Sc- and F-doped o-Hf$_{0.5}$Zr$_{0.5}$O$_2$ (Pca2₁), Sc on 3.12% of cation sites and F on 1.56% of anion sites, fully relaxed Zr$_{16}$Hf$_{15}$ScO$_{63}$F supercell, one special quasi-random structure
functional: r²SCAN+rVV10
mean q$_B$(Sc): 2.14 e
mean q$_B$(Hf): 2.73 e
mean q$_B$(Zr): 2.69 e
mean q$_B$(O): -1.35 e
mean q$_B$(F): -0.82 e